A surface Pt atom (bonded to 9 Pt, and to Mo of the adsorbate; 0.1 Å above the adsorbate-free surface's top heavy atom) beside the adsorbed product of the step MoOCl4 → MoOCl3* + Cl* on clean (111) surface of platinum (coverage 0.94 × 10¹⁴ cm⁻²) was studied in PBEsol ΔSCF on r2SCAN+rVV10 geometries (remark: its lab check passed, but had no case like this; the program warned about the relaxation's electronic state; the product may have lower forms), where its Pt 4f7/2 binding energy (referenced to the Fermi level, calibrated to one measured line) equals 71.41 eV and its Pt 4f7/2 chemical shift referenced to the substrate's own Pt 4f7/2 line equals 0.35 eV.